HSE06 on r2SCAN geometries gives 90° Shockley partial dislocation with an He interstitial in Si (Fd-3m, no. 227) (Burgers vector 1/6⟨112⟩, line along ⟨110⟩, glide plane (111), core structure: glide set, with the single-period reconstruction, one defect per 15.4 Å of line) (remark: not checked against measurements) a stable q (core site, E_F − E_V = E_g/2) of 0.00 e and a most stable charge state in the bulk with the Fermi level at mid-gap of 0.00 e.